DFT results

We ran r2SCAN+rVV10 on the band of the O-H stretch of hydrogen-bonded OH bonded to Hf (one mode per cell) at the reacting site before the step O-H* + MoO2Cl2 → O-MoO2Cl* + HCl on amorphous HfO2 with 6.7 OH/nm² (in-plane cell area of 1.2 nm²) (remark: such values missed their lab check in r2SCAN+rVV10; one small patch, and a learned potential made the glass) and found that its harmonic wavenumber is 3646 cm-1 and its harmonic wavenumber with D in place of H is 2655 cm-1. We ran rev-vdW-DF2 on a 5-atom In cluster on α-cristobalite SiO2(101) with 2.4 OSiMe3 and 2.4 OH per nm² (lowest form found, unreacted with the surface) (remark: the same calculation in r2SCAN+rVV10 missed its lab check; an atom lies within the surface; may include a change of the surface itself; includes the cost of raising sunken adatoms to the surface; rests on an intact structure that is metastable against reacting with the surface; a cluster changed between flat and heaped in this method; the flat form may be barely stable, or a saddle) and found that its binding energy per atom against isolated adatoms (positive if bound) is 0.91 eV and its energy to detach one atom as an isolated adatom is 1.34 eV.